DFT results

r2SCAN+U run on tetragonal WBaO₄ finished: magnetic moment per atom = 0.00 μB per atom
DFT-r2SCAN run on Hf₄S (space group P2/c, #13) finished: magnetic moment per atom = 0.00 μB per atom
DFT-r2SCAN run on Sn₄Co₃ (space group C2/m, #12) finished: magnetic moment per atom = 0.00 μB per atom
DFT-r2SCAN run on rhombohedral Ni₃C finished: magnetic moment per atom = 0.00 μB per atom
r2SCAN+rVV10 run on SnSc₃B (space group Pm3̄m, #221) finished: magnetic moment per atom = 0.00 μB per atom
DFT-HSE06 run on W₃ZnK₄O₁₂ (space group P1̄, #2) finished: magnetic moment per atom = 0.00 μB per atom
DFT-r2SCAN run on Ru₂LaP₂ (space group I4/mmm, #139) finished: magnetic moment per atom = 0.00 μB per atom
DFT-r2SCAN run on NaAlSe2 (space group I4/mcm) finished: magnetic moment per atom = 0.00 μB per atom
r2SCAN+rVV10 run on In₂MgGeN₄ (space group Pmn2₁, #31) finished: magnetic moment per atom = 0.00 μB per atom
r2SCANh run on Ga₃InO₆ (space group Cm, #8) finished: magnetic moment per atom = 0.00 μB per atom
DFT-PBEsol run on LiCa3Ga3 (space group C2/m) finished: magnetic moment per atom = 0.00 μB per atom
DFT-r2SCAN run on ScAlCO (space group R-3m) finished: magnetic moment per atom = 0.00 μB per atom